1. CuAu-I ordered InGaAs2 (space group P-4m2), S on As's site next to a vacancy of In, In and Ga in alternate (001) planes (the real alloy is mostly random), charge -2, atom: As with 2 Ga at 2.45 Å and 1 In at 2.61 Å, 2.2 Å from the defect: PBEsol ΔSCF on r2SCAN geometries (remark: such values missed their lab check; one k-point can split like atoms by about 0.3 eV) As 3d core-level shift relative to the perfect crystal -0.84 eV
2. Al2O3 film on the As-terminated In0.5Ga0.5As(001) substrate, As atom (bonded to 1 As at 2.47 Å, 1 Ga at 2.51 Å and 2 In at 2.65 to 2.68 Å; bonded to the added As; 6.8 Å into the In0.5Ga0.5As from the interface) at As on Ga's site with added H (charge +1; 8.8 Å into the In0.5Ga0.5As from the interface) in a stack: HSE06 ΔSCF (remark: atoms' shifts narrowly missed their lab check; one small model of the interface; the alloy is an ordered stand-in) change in the same atom's As 3d binding energy on introducing the defect 0.64 eV
3. ZB AsGa, C(As)-Ga(As) complex, charge -1, atom: As with 4 Ga at 2.45 to 2.51 Å, 3.9 Å from the defect: PBEsol ΔSCF on r2SCAN geometries (remark: such values missed their lab check; one k-point can split like atoms by about 0.3 eV) As 3d core-level shift relative to the perfect crystal -0.37 eV
4. B3 AlAs, Te(As)-H(i) complex, charge 0, atom: As with 4 Al at 2.43 to 2.46 Å, 3.0 Å from the defect: r2SCAN ΔSCF (remark: such values missed their lab check; one k-point can split like atoms by about 0.3 eV) As 3d core-level shift relative to the perfect crystal -0.13 eV, initial-state As 3d binding-energy shift with respect to the pristine crystal -0.13 eV, final-state contribution to the As 3d core-level shift relative to the perfect crystal 0.00 eV